LaRh3Si2 (space group Imma), r2SCAN structure, axes c < a < b
functional: r²SCAN+SOC + Boltzmann transport with a constant mean free path
remark: not checked against measurements
orbital MR (B ⊥ I, Bλ = 100 T nm, three-axis average): 1.6 %
orbital MR (B ⊥ I, Bλ = 1000 T nm, three-axis average): 70 %
longitudinal orbital MR (three-axis average, field × mean free path = 100 T nm): 0.51 %
longitudinal orbital MR (three-axis average, field × mean free path = 1000 T nm): 11 %